With DFT (PBEsol), we obtain for In6TeSe2S12 (space group I4/m) an In2TeS4–In2SeS4 mixing energy (I4/m endmembers as reference) of 2.689 meV/atom and a hole eff. mass (directional harmonic avg.) of 1.291 mₑ.